Cu2PSe4F (space group C2, #5) / r2SCAN+rVV10 / formation energy -0.4 eV/atom
NiTh3N2 (space group Cmcm), (010) surface, no spin / r2SCAN meta-GGA / surface energy 1.0 J/m2